Computed values

Compound, Space group, Theory, Result
GaAlO3, R3c, "a calculation of effective masses (r2SCAN on HSE06's structure, without spin-orbit coupling)", mean hole mass 2.05 mₑ; density-of-states mass of the electrons 0.36 mₑ; electron mass in the lightest direction 0.36 mₑ; electron mass in the heaviest direction 0.38 mₑ; electrons' distance to the next band at their edge 3.13 eV; density-of-states mass of the holes 6.96 mₑ
Ca2Pb4Se3Br6, P-3m1, "r2SCAN+rVV10, averaged at 300 K", mean hole mass 0.50 mₑ